First-principles data

* cubic RbF (space group Fm3̄m), (001) facet, film thickness 13.7 Å: PBEsol (remark: doubtful: it includes the strain energy of another functional's geometry) surface energy 0.21 J/m^2
* rhombohedral MgZnTe₂ (space group R3m), (112̄0) facet, film thickness 6.6 Å: PET-OMat-S (machine-learned potential) surface energy 0.28 J/m^2
* tetragonal LiAg₂Cd (space group P4/mmm), (110) facet, film thickness 9.1 Å: PBE (remark: doubtful: it includes the strain energy of another functional's geometry) surface energy 0.57 J/m^2
* orthorhombic LaSO (space group Cmce), (110) facet, film thickness 5.4 Å: PBEsol surface energy 0.96 J/m^2
* Pb2SSe (space group R-3m), (11-20) surface, 6.4 Å film: LDA (remark: doubtful: it includes the strain energy of another functional's geometry) surface energy 0.71 J/m^2
* orthorhombic HfGeTe₄ (space group Cmc2₁), (110) facet, film thickness 3.8 Å: PET-OMAD-S (machine-learned potential) surface energy 0.46 J/m^2
* orthorhombic NiGe, (001) facet, film thickness 8.6 Å: PBEsol surface energy 1.69 J/m^2
* cinnabar-type HgSe (space group P3₁21), (101̄0) facet, film thickness 9.8 Å: PET-MAD-S 1.6 (machine-learned potential) surface energy 0.35 J/m^2
* rhombohedral NiFe (space group R3̄m), (101̄0) facet, film thickness 4.3 Å: PBEsol surface energy 2.64 J/m^2
* orthorhombic Ni₂CuSn (space group Ama2), (010) facet, film thickness 9.2 Å: PBE (remark: doubtful: it includes the strain energy of another functional's geometry) surface energy 1.09 J/m^2
* rutile TiO₂, (100) facet, film thickness 6.9 Å: PET-OMat-S (machine-learned potential) surface energy 0.73 J/m^2 [measured: TiO2 (rutile, P42/mnm): mean surface energy = 2.2 J/m² (anhydrous surface)]
* tetragonal TaNbRu₂ (space group P4/mmm), (110) facet, film thickness 4.3 Å: PBEsol (remark: doubtful: it includes the strain energy of another functional's geometry) surface energy 2.66 J/m^2
* CeSi (space group Pnma), (001) surface, 5.9 Å film: PBE surface energy 1.17 J/m^2
* rhombohedral InGaPAs (space group R3m), (112̄0) facet, film thickness 6.2 Å: SevenNet-l3i5+D3(BJ) (machine-learned potential) surface energy 0.82 J/m^2
* orthorhombic InAlP₂ (space group Pmc2₁), (010) facet, film thickness 6.9 Å: PBEsol surface energy 0.66 J/m^2
* AgHF2 (space group R-3m), (11-20) surface, 7.4 Å film: LDA (remark: doubtful: it includes the strain energy of another functional's geometry) surface energy 0.30 J/m^2
* cubic IrO₂ (space group Pa3̄), (110) facet, film thickness 3.4 Å: r2SCAN surface energy 2.01 J/m^2
* orthorhombic Li₂RuSb₂ (space group Cmcm), (010) facet, film thickness 14.0 Å: PBEsol surface energy 0.18 J/m^2
* monoclinic Ga₃AlN₂P₂ (space group Cm), (010) facet, film thickness 8.8 Å: PBE (remark: doubtful: it includes the strain energy of another functional's geometry) surface energy 0.82 J/m^2
* orthorhombic MgZn₃O₄ (space group Amm2), (010) facet, film thickness 7.9 Å: PBE+D3(BJ) (remark: doubtful: it includes the strain energy of another functional's geometry) surface energy 2.81 J/m^2
* rhombohedral HgZnSSe (space group R3m), (112̄0) facet, film thickness 6.2 Å: PBE surface energy 0.26 J/m^2
* MgZnSe2 (space group P63mc), (10-10) surface, 7.1 Å film: PBEsol surface energy 0.50 J/m^2
* rhombohedral Cd₅SSe₂Te₂ (space group R3m), (112̄0) facet, film thickness 4.5 Å: PBE+D3 (remark: doubtful: it includes the strain energy of another functional's geometry) surface energy 0.33 J/m^2
* rock-salt NbC (space group Fm-3m), (001) surface, 4.5 Å film: PBEsol (remark: doubtful: it includes the strain energy of another functional's geometry) surface energy 1.91 J/m^2 [measured: NbC (Fm-3m): mean surface energy = 2.35 J/m²]